Computed values

interstitial O in amorphous In-Ga oxide (In:Ga = 2:1), mean over sites; HISS (remark: a learned potential made the glass; not checked against measurements; it may sooner change its charge at most sites; a lower hop is often missed); lowest single-hop barrier (charge 0, the O-O bond passes to another pair of O) 1.74 eV
diffusion of the interstitial O along the coincidence interface of Al-terminated θ-CuAl2(001) with TiN(001), 1:4 coincidence cell, rotation angle 0°, TiN strained by 0.3% and 0.3%; r2SCAN (remark: this method missed its lab check; an idealized interface); barrier height for diffusive migration along [010] 2.08 eV; barrier height for diffusive migration along [-100] 2.08 eV; lowest-direction migration energy relative to bulk 0.72 eV; migration barrier in the easiest direction minus the bulk's, plus the segregation energy 0.46 eV
rs-GaN with 4.17 cation% Sr and 4.17 cation% Si, σ = 0, single SQS configuration, Ga44Sr2Si2N48; r2SCAN (remark: not checked against measurements); cell parameter a 4.266 Å
theta-alumina, nitrogen–vacancy defect pair (N_O–V_Al), charge -3, spin 1/2, on the Al site with 4 O at a mean 1.77 Å and the O site with 3 Al at a mean 1.83 Å, about Cs symmetry, nucleus: Al with 4 O at 1.76 to 1.83 Å, 2.47 Å from the atom with the most spin, mean of 2 alike; DD-PBE0 on HSE06 geometries (remark: the isotropic part lacks core polarization); isotropic component of the aluminum-27 hyperfine interaction -5.27 MHz; ²⁷Al anisotropic hyperfine constant b (A∥ = a + 2b) 0.66 MHz
isolated nickel adatom on the (111) surface of silver subjected to 1.5% tensile biaxial strain; transition-state theory on r2SCAN+rVV10 (remark: not checked against measurements; only a scale, as the barrier is under 3 kT); jump rate per path along the easiest diffusion direction at 25 °C 1.1e+11 s⁻¹; jump rate per path along the easiest diffusion direction at 100 °C 2e+11 s⁻¹; jump rate per path along the easiest diffusion direction at 250 °C 4e+11 s⁻¹; jump rate per path along the easiest diffusion direction at 400 °C 5.7e+11 s⁻¹
the transition state of the gas-phase abstraction B(CH3)3 + CH3 → B(CH2)(CH3)2 + CH4, doublet path; ωB97X-D3(BJ); magnitude of the imaginary vibrational frequency 1512 cm^-1; Σq_Hirshfeld (atoms of reactant 1) -0.02 e; net spin population on the first reactant fragment 0.43
cubic lead selenide (space group Fm-3m), cleavage along the (111) plane, fracture surfaces ending in Se and Pb layers respectively, originally 1.78 Å apart; r2SCAN (remark: not checked against measurements; may depend on the slab's thickness); relaxed cleavage energy (sum over both faces, 1×1 cell) 1.805 J/m2; unrelaxed work of separation (both surfaces combined) 2.65 J/m2; unrelaxed work of separation per bond broken 0.91 eV
otherwise bare InN(10-10), reaction GeH4(g) + NH2* → NH(GeH3)* + H2(g) (exchange with a surface group; the two bonds swap partners) at a surface In atom, with an H-terminated N neighbour, 1.61 nm² supercell; transition-state theory on HSE06-D3(BJ)//r2SCAN+rVV10 (remark: not checked against measurements; the surface rearranged as it relaxed); log10 of the rate in s⁻¹ per unoccupied site for gas-phase reactant at 1 Torr crossing the barrier at 400 °C 2.0; log10 of the rate in s⁻¹ per unoccupied site for gas-phase reactant at 1 Torr crossing the barrier at 550 °C 2.2; log10 of the rate in s⁻¹ per unoccupied site for gas-phase reactant at 1 Torr crossing the barrier at 700 °C 2.3; log10(k/s⁻¹) from an intermediate at 400 °C 5.1; log10(k/s⁻¹) from an intermediate at 550 °C 6.5; log10(k/s⁻¹) from an intermediate at 700 °C 7.5
Ga-Zn-O in the amorphous phase (Ga:Zn at. ratio 2:1), Ga atom (bonded to 4 O; 2.36 Å from the defect) at interstitial H (charge -1; as a hydroxyl; nearest metals Zn at 2.3 Å, Ga at 2.4 Å, Ga at 2.5 Å, Ga at 2.7 Å and Ga at 2.8 Å); r2SCAN (remark: not checked against measurements; a learned potential made the glass; metals trap two of the electrons; includes a lasting rearrangement of the glass; without the cell's charged background, about 0.2 eV higher per unit of positive charge; with the core hole its sign may differ); Ga 1s binding energy shift in the initial-state approximation, relative to the Ga mean in the pristine film 0.18 eV; change in the atom's initial-state Ga 1s binding energy on introducing the defect 0.24 eV
bare (110)-oriented molybdenum surface, C atom (bonded to H and 2 C, and to 2 Mo of the surface; C-C 1.48 to 1.52 Å, C-surface Mo 2.24 to 2.61 Å) of intact adsorbed CoCp2, surface coverage 0.89 nm⁻²; r2SCAN ΔSCF on r2SCAN+rVV10 geometries (remark: its lab check passed, but had no case like this; partly dissociated, with a bond stretched by over 18%); C 1s binding energy (referenced to the Fermi level, calibrated to one measured line) 284.05 eV
HfC (space group Fm-3m), interstitial Cl, Cl takes a site of C and pushes that atom out, under 1 bar each of HCl and H2, if no compound forms; r2SCAN+rVV10 on rescaled r2SCAN geometries (remark: not checked against measurements); log10 of the equilibrium concentration of dissolved Cl in atoms per host atom at 100 °C -72.6; log10 of the equilibrium concentration of dissolved Cl in atoms per host atom at 400 °C -42.1; log10 of the equilibrium concentration of dissolved Cl in atoms per host atom at 800 °C -27.8
the aqueous cleavage of the Ti-N bond of Ti(NH2)3-NHTi(NH2)3 (a cluster model of a nitrogen-rich nitride of Ti) by H3PO4, 3 further explicit waters, etchant at 1 mol/L, a path on which the metal first binds the new group; LC-ωPBE-D3(BJ)/SMD//B3LYP-D4 (remark: this method missed its lab check; the metal has fewer neighbors than in many solids, so may react far more easily than its film; the metal may hold too few waters; ωB97M-V's barriers on metals are below measured ones; forms with a further bridge, which can be much lower, were left out); per-bond log10 TST rate (rate in s⁻¹) for 1 M etchant at T = 25 °C 2.6
4H-silicon carbide, carbon–carbon defect pair (C_Si–C_Si), 4H polytype, charge +1, spin 1/2, on the quasi-cubic site of Si and the quasi-cubic site of Si, about C1 symmetry, nucleus: Si with 4 C at 1.86 to 1.91 Å, 1.91 Å from the atom with the most spin; HSE06 (remark: the isotropic part lacks core polarization); isotropic hyperfine constant a(²⁹Si) 31.9 MHz; ²⁹Si anisotropic HFCC A_aniso (A∥ = A_iso + 2A_aniso) 1.59 MHz
molybdenite (molybdenum disulfide) (space group P63/mmc), hydrogen interstitial, μ_tot(q = 0) = 1 μB, μ_tot(q = -1) = 0 μB; HISS (remark: one charge would lose its carrier to a band); ΔQ in the one-dimensional configuration coordinate diagram (0/-1) 1.42 amu^½ Å; ΔR_max between charge states 0 and -1 0.24 Å
tetragonal magnesium fluoride (space group P42/mnm), rutile type, shear system (110)[001], other stress components held at zero; r2SCAN; true shear stress τ at γ = 1.4% 0.82 GPa; true shear stress τ at γ = 3.5% 2.04 GPa; true shear stress τ at γ = 7% 4.04 GPa; true shear stress τ at γ = 10.5% 5.97 GPa; true shear stress τ at γ = 14% 7.75 GPa; true shear stress τ at γ = 17.5% 9.29 GPa
monoclinic zirconia (space group P21/c), osmium substituting for zirconium, q = -1, S = 1/2, approximately C1 symmetry; DD-PBE0 on HSE06 geometries; integrated spin density summed over all O sites 0.17 electrons; integrated spin density summed over all Os sites 0.81 electrons; integrated spin density summed over all Zr sites 0.01 electrons